Computed values

Compound & Space group & Theory & Shear modulus μ [GPa] & Elastic modulus (E) [GPa] \\
\hline
Li$_{3}$OF & Pm-3m & r²SCAN & 54 & 131 \\
MgNiPdIn & F-43m & r²SCAN & 35 & 95 \\
SrCa$_{2}$Ni$_{3}$Ir$_{3}$ & C2/m & r²SCAN & 55 & 146 \\
CaTa$_{2}$F$_{12}$ & R-3 & r2SCAN+rVV10 & 12 & 29 \\
ordered Mg$_{0.75}$Zn$_{0.25}$Se & Pmn2$_{1}$ & r2SCAN+rVV10 & 19 & 50 \\
Li2MgCl4 & Cmmm & r2SCAN+rVV10 & 19 & 48 \\
BaSc$_{2}$Se$_{4}$ & Cmcm & PBEsol & 32 & 80 \\
Li$_{2}$SiSe$_{3}$ & Cmc2$_{1}$ & r2SCAN+rVV10 & 14 & 36 \\
Li$_{3}$Fe$_{4}$Ir$_{8}$Si & Pm-3m & r²SCAN & 116 & 298 \\
hP16-WB$_{3}$ & P6$_{3}$/mmc & r²SCAN & 254 & 594 \\
CuAg$_{17}$Zn$_{12}$Al$_{6}$ & Pm & PBEsol & 31 & 85 \\
Zr$_{2}$SbO$_{3}$ & P4/nmm & r²SCAN & 80 & 207 \\
W$_{3}$PtC$_{2}$ & P-6m2 & r²SCAN & 202 & 510 \\
Ti$_{4}$Sb$_{2}$Se$_{3}$S$_{8}$ & P3 & r2SCAN+rVV10 & 13 & 34 \\
CaSnTeO$_{6}$ & Pna2$_{1}$ & r2SCAN+rVV10 & 83 & 210 \\
ZnFe7Si4O16 & P21/c & r2SCAN+U & 48 & 129 \\
MgPt$_{2}$Al$_{2}$ & I4/mmm & PBEsol & 49 & 130 \\
LuMn26Co27 & Pm-3m & r²SCAN & 99 & 251 \\
Sc$_{3}$Ti$_{3}$C$_{4}$ & P-3m1 & r²SCAN & 95 & 230 \\
Ca$_{2}$CrRe$_{2}$O$_{12}$ & C2/c & r²SCAN & 24 & 62 \\
Ga$_{8}$C$_{3}$N$_{4}$ & R-3m & r²SCAN & 95 & 238 \\
ZnHfO$_{3}$ & R-3 & r²SCAN & 43 & 119 \\
BiMg$_{3}$Al$_{5}$Te$_{9}$ & Pm & r2SCAN+rVV10 & 17 & 42 \\
MgInI$_{3}$ & Cmcm & r²SCAN & 10 & 24 \\